Simulation summary

Crystal; Space group; Case; Functional; Logarithmically averaged phonon energy ħω_log [meV]; r2SCAN London penetration depth λL in the clean limit, including any SOC correction [nm]; λ × mean-squared phonon energy from r2SCAN (SOC correction included, if any) [meV²]
Si2B; I41/amd; spin-orbit: if heavy; r2SCAN; 34.6; 44; 864